First-principles data

Formula; Symmetry; Case; Method; Remark; Result
amorphous Al₂O₃ with 7.2×10¹⁴ OH/cm²; -; "reaction C4H4N* + H2 → pyrrole + H* at a full inhibitor layer of pyrrole (bound by pyrrole + OH* → C4H4N* + H2O; 2.7 per nm²), surface cell area 1.11 nm², p = 10 Pa"; transition-state theory on r²SCAN+rVV10; "this method missed its lab check on layers' densities and losses; one patch of a glass that a learned potential made; the slab has a lower form"; "Arrhenius activation energy for desorption of the gaseous product at 250 °C 0.61 eV; log10 of the pre-exponential of the product desorption step in s⁻¹ at 250 °C 16.2; log10 of the desorption rate constant of the gaseous product in s⁻¹ at 250 °C 10.3"
reaction Ir(C2H4)2Cp(g) + 37/4 O2(g) → Ir(s) + C2H4(g) + 7 CO2(g) + 9/2 H2O(g); -; -; ωB97M-V with measured sublimation enthalpies; this method missed its lab check; ΔrH(298 K) -40.75 eV
hexagonal La2O3; P-3m1; Mo on La's site; DD-RSH-CAM; "the carriers may be the host's own; a charge may not be stable"; most positive stable charge state 4 e
the reaction AlH2(acac)* → AlH(acac)* + H* on Cu(111); -; acac: acetylacetonate; harmonic transition-state theory on optB88-vdW//rev-vdW-DF2; "the same calculation in rev-vdW-DF2 missed its lab check on barriers; the saddle is mainly another motion than the bond's breaking; further bonds break past the saddle"; "log10 of the forward rate coefficient in s⁻¹ at 200 °C 11.5; log10 of the forward rate coefficient in s⁻¹ at 300 °C 11.9; log10 of the forward rate coefficient in s⁻¹ at 400 °C 12.2; log₁₀(k_−1/s⁻¹), reverse step, per site with θ = 1 for each reacting adsorbate, T = 300 °C 9.6; log10 of the fraction of gas-phase collisions with the surface that lead to reaction at 300 °C 0.0"